Simulation summary

rhombohedral CrTi₃N₄ in R3̄m | HSE | near-Fermi-level density of states (DOS, window half-width ≈ 0.4 eV): 0.252 states/eV per atom | spin polarisation in the vicinity of the Fermi level: -25.02 % | largest single-site spin moment (m_max): 2.405 μ_B
La2AuCu4Si3 in C222, Ga substituting for Si (4-fold site), 1 in 9 | GGA-PBEsol | near-Fermi-level density of states (DOS, window half-width ≈ 0.4 eV): 0.457 states/eV per atom